Within r2SCAN+rVV10, the reaction O-[C5H10F3Si]* + Hf(NMe2)4 → O-Hf(NMe2)3* + [C5H10F3Si]NMe2 (Hf(NMe2)4 = tetrakis(dimethylamido)hafnium) at a full inhibitor layer of (dimethylamino)dimethyl(3,3,3-trifluoropropyl)silane (bound by SiMe2(C2H4CF3)(NMe2) + H* → SiC5H10F3* + C2H7N; 1.7 per nm²), less one molecule per cell, on amorphous HfO₂ with 6.7 OH/nm² (1.19 nm² surface unit cell) (remark: an unconfirmed saddle; one patch of a glass that a learned potential made) is found to have a r‡(Si–N) for the reacting atoms of 1.89 Å, a r‡(Hf–O) for the reacting atoms of 2.04 Å, a r‡(Si–O) for the reacting atoms of 2.39 Å and a r‡(Hf–N) for the reacting atoms of 2.35 Å.
The reaction Si(NCO)4 → Si(NCO)3* + NCO* at a full inhibitor layer of aniline (bound by aniline → C6H6N* + ½ H2; 5.4 per nm²), less one molecule per cell, on clean Cu(111) (1.48 nm² surface unit cell) was studied in r2SCAN+rVV10 (remark: a surface atom is drawn up, over an unknown barrier; an unconfirmed saddle), where its r‡(Si–N) for the reacting atoms equals 2.49 Å and its r‡(N–Cu) for the reacting atoms equals 2.00 Å.
Within r2SCAN+rVV10, the reaction SiH3(NSi2H6) → SiH3* + NSi2H6* at a full inhibitor layer of aniline (bound by aniline → C6H6N* + ½ H2; 2.7 per nm²) on bare W(110) (1.48 nm² cell) (remark: an unconfirmed saddle; other bonds change too) is found to have a r‡(Si–N) for the reacting atoms of 2.54 Å, a r‡(Si–W) for the reacting atoms of 2.53 Å and a r‡(N–W) for the reacting atoms of 2.24 Å.
Within r2SCAN+rVV10, the reaction [C6H6N]* + Si(OH)(OtBu)3 → OH* + [C6H6N]Si(OtBu)3* (Si(OH)(OtBu)3 = tris(tert-butoxy)(hydroxy)silane) at a full inhibitor layer of aniline (bound by aniline → C6H6N* + ½ H2; 2.6 per nm²) on clean Mo(110) (1.54 nm² surface unit cell) is found to have a r‡(Si–N) for the reacting atoms of 1.92 Å, a r‡(Si–O) for the reacting atoms of 2.20 Å and a r‡(O–Mo) for the reacting atoms of 2.29 Å.